Compound & Space group & Theory & Result \\
\hline
NpMnCl5 & C2/c & r2SCAN+U+rVV10 & saturation magnetic polarisation Js 0.054 T \\
AsTeCl & P3m1 & r2SCAN+rVV10 & first-neighbor distance r(As–Te) 2.75 Å; first-neighbor distance r(As–Cl) 2.79 Å \\